Calculated properties

CsRb3Na2O6 (Pmm2) was studied in MACE-MPA-0 (machine-learned potential) (remark: doubtful: the cell and its end members may not have kept one structure), where its E_mix (ref. CsRbO₂ and RbNaO₂, both Pmmn) equals 22.22 meV/atom.